Computed values

formula & case & theory & remark & result \\
\hline
a-InGaZnO$_{4}$ (cooling rate 270 K/ps) & O atom (bonded to 3 In and 1 Zn; 3.03 Å from the defect) at interstitial H (charge -1; as H on metal; nearest metals Zn at 1.7 Å, In at 1.8 Å, Ga at 2.5 Å, Zn at 3.3 Å and Zn at 3.3 Å) & DFT-r2SCAN & not checked against measurements; a learned potential made the glass; usually not the lowest form at this charge; without the cell's charged background, about 0.2 eV higher per unit of positive charge; with the core hole its sign may differ & initial-state O 1s binding-energy shift (relative to its element's mean in the defect-free film) 0.00 eV; initial-state O 1s binding-energy shift (relative to the same atom without the defect) -0.01 eV \\
amorphous In-Ga-Zn-O (In:Ga:Zn = 3:1:2) & O atom (neighbours Ga at 1.88 Å (which has 3 O), Zn at 1.96 Å (4 O), In at 2.24 Å (5 O), Zn at 2.31 Å (4 O); 2.24 Å from the defect) at an O vacancy (charge 0; the missing O was bonded to 2 In, 1 Ga and 1 Zn; nearest metals Ga at 1.5 Å, In at 1.9 Å, Zn at 2.0 Å, In at 2.6 Å and Ga at 3.0 Å) & DFT-r2SCAN & not checked against measurements; a learned potential made the glass; with the core hole its sign may differ & initial-state O 1s binding-energy shift (relative to its element's mean in the defect-free film) 0.32 eV; initial-state O 1s binding-energy shift (relative to the same atom without the defect) 0.57 eV \\
amorphous In-Ga-Zn-O (In:Ga:Zn = 2:1:1) & O atom (bonded to 2 In and 2 Zn; 2.56 Å from the defect) at interstitial H (charge -1; as H on metal; nearest metals Zn at 1.7 Å, Zn at 1.8 Å, In at 2.1 Å, In at 3.1 Å and In at 3.3 Å) & DFT-r2SCAN & not checked against measurements; a learned potential made the glass; usually not the lowest form at this charge; without the cell's charged background, about 0.2 eV higher per unit of positive charge; with the core hole its sign may differ & initial-state O 1s binding-energy shift (relative to its element's mean in the defect-free film) -0.39 eV; initial-state O 1s binding-energy shift (relative to the same atom without the defect) -0.12 eV \\
amorphous Ga-Zn-O with Ga:Zn = 1:1 & O atom (bonded to 1 Ga and 3 Zn; 2.66 Å from the defect) at interstitial H (charge -1; as H on metal; nearest metals Zn at 1.6 Å, Ga at 2.6 Å, Zn at 2.6 Å, Zn at 3.0 Å and Ga at 3.1 Å) & DFT-r2SCAN & not checked against measurements; a learned potential made the glass; usually not the lowest form at this charge; without the cell's charged background, about 0.2 eV higher per unit of positive charge; with the core hole its sign may differ & initial-state O 1s binding-energy shift (relative to its element's mean in the defect-free film) 0.39 eV; initial-state O 1s binding-energy shift (relative to the same atom without the defect) -0.07 eV \\
amorphous In-Zn-O with In:Zn = 5:1 & O atom (neighbours Zn at 2.01 Å (which has 4 O), In at 2.09 Å (6 O), In at 2.13 Å (6 O), In at 2.35 Å (6 O)), quenched sample no. 1, free of defects & DFT-r2SCAN & not checked against measurements; a learned potential made the glass & initial-state O 1s binding-energy shift (relative to its element's mean in the defect-free film) 0.09 eV \\
amorphous In-Ga-Zn-O (In:Ga:Zn = 1:2:1) & O atom (of a hydroxyl; neighbours Zn at 1.99 Å (which has 4 O), Zn at 2.03 Å (4 O), Zn at 2.09 Å (4 O); H at 0.967 Å; 0.97 Å from the defect) at interstitial H (charge +1; as a hydroxyl; nearest metals Zn at 2.5 Å, Zn at 2.5 Å, Zn at 2.5 Å, Ga at 3.2 Å and Ga at 3.2 Å) & DFT-r2SCAN & not checked against measurements; a learned potential made the glass; without the cell's charged background, about 0.2 eV higher per unit of positive charge; with the core hole its sign may differ & initial-state O 1s binding-energy shift (relative to its element's mean in the defect-free film) 0.92 eV; initial-state O 1s binding-energy shift (relative to the same atom without the defect) 1.32 eV \\
amorphous In-Ga-Zn-O (In:Ga:Zn = 1:1:2) & O atom (bonded to 1 In, 1 Ga and 2 Zn; to 1 In and 3 Zn without the defect; 2.66 Å from the defect) at interstitial H (charge -1; as H on metal; nearest metals Zn at 1.7 Å, Zn at 1.7 Å, Ga at 2.5 Å, Zn at 3.0 Å and Ga at 3.2 Å) & DFT-r2SCAN & not checked against measurements; a learned potential made the glass; usually not the lowest form at this charge; without the cell's charged background, about 0.2 eV higher per unit of positive charge; with the core hole its sign may differ & initial-state O 1s binding-energy shift (relative to its element's mean in the defect-free film) -0.59 eV; initial-state O 1s binding-energy shift (relative to the same atom without the defect) -0.45 eV \\
amorphous In-Ga-Zn-O (In:Ga:Zn = 5:1:6) & O atom (bonded to 4 In; 2.82 Å from the defect) at an O vacancy (charge +2; the missing O was bonded to 2 In and 1 Zn; nearest metals Zn at 2.1 Å, In at 2.4 Å, In at 2.4 Å, Zn at 3.0 Å and In at 3.3 Å) & DFT-r2SCAN & not checked against measurements; a learned potential made the glass; includes a lasting rearrangement of the glass; without the cell's charged background, about 0.2 eV higher per unit of positive charge; with the core hole its sign may differ & initial-state O 1s binding-energy shift (relative to its element's mean in the defect-free film) 0.46 eV; initial-state O 1s binding-energy shift (relative to the same atom without the defect) -0.07 eV \\